DFT results

We ran transition-state theory on HSE06-D3(BJ)//r2SCAN+rVV10 on the reaction SiHCl3(g) → SiHCl2* + Cl* (dissociative adsorption; SiHCl2 goes to the Ge atom and Cl to the Si atom) at two bonded surface atoms (bare Si and bare Ge) on otherwise H-covered Si(110) (1.25 nm² cell) (remark: r2SCAN+rVV10 missed its lab check on barriers) and found that its log10 of the rate constant of crossing the barrier in s⁻¹ (from the adsorbed state, 800 °C) is 10.3 and its log10 of the rate constant of crossing the barrier in s⁻¹ (from the adsorbed state, 1000 °C) is 10.5.
When the reaction O-H* + SiH4 → O-SiH3* + H2 (first ligand exchange) on amorphous SiO₂ with a surface OH concentration of 4.1 per nm² (periodic surface cell, 1.45 nm²) is calculated with transition-state theory on r2SCAN+rVV10 (remark: this method missed its lab check on barriers; one patch of a glass that a learned potential made), the log10 of the rate constant of crossing the barrier in s⁻¹ (from the adsorbed state, 300 °C) is -0.9 and the log10 of the rate constant of crossing the barrier in s⁻¹ (from the adsorbed state, 400 °C) is 0.8.
When the reaction Si2H6(g) → SiH3* + SiH3* (dissociative adsorption) at two neighbouring atoms of a step's edge (bare Si and bare Si) on stepped silicon (001)-(2×1) surface, nonrebonded SB edge structure, all other surface sites capped by H (periodic surface cell, 4.73 nm²) is calculated with transition-state theory on rev-vdW-DF2//r2SCAN+rVV10 (remark: r2SCAN+rVV10 missed its lab check on barriers; a spin crossing wasn't calculated; its electronic state is in doubt), the log10 of the rate constant of crossing the barrier in s⁻¹ (from the adsorbed state, 800 °C) is 9.5 and the log10 of the rate constant of crossing the barrier in s⁻¹ (from the adsorbed state, 1000 °C) is 9.9.